{"formula": "Co2Ir3NiAl6", "sg": "Pm", "xc": "r²SCAN", "density [g/cc]": 10.05, "avg. NN distance r_NN [angstrom]": 2.493, "unit-cell edge length a [angstrom]": 6.562, "lattice constant b [angstrom]": 2.931, "cell parameter along the c axis [angstrom]": 8.303, "angle β between the conventional lattice vectors a and c [°]": 108.8}
{"formula": "tetragonal Co4Pd4Pt5", "sg": "I4/m", "xc": "PBEsol", "density [g/cc]": 15.33, "avg. NN distance r_NN [angstrom]": 2.587, "unit-cell edge length a [angstrom]": 9.677, "cell parameter along the c axis [angstrom]": 3.788, "mean bond length between the Co site and its 12 nearest neighbours [angstrom]": 2.661}
{"formula": "monoclinic Rb4ZnCdGeSn", "sg": "Cm", "case": "Cm order with 50% unlike pairs", "xc": "r²SCAN", "density [g/cc]": 3.839, "avg. NN distance r_NN [angstrom]": 3.136, "unit-cell edge length a [angstrom]": 15.71, "lattice constant b [angstrom]": 11.19, "cell parameter along the c axis [angstrom]": 10.55, "angle β between the conventional lattice vectors a and c [°]": 95.63}
{"formula": "hexagonal Ti2TaC", "sg": "P63/mmc", "xc": "PBEsol", "density [g/cc]": 8.604, "avg. NN distance r_NN [angstrom]": 2.309, "unit-cell edge length a [angstrom]": 2.969, "cell parameter along the c axis [angstrom]": 14.60, "mean bond length between the Ta site and its 12 nearest neighbours [angstrom]": 2.982}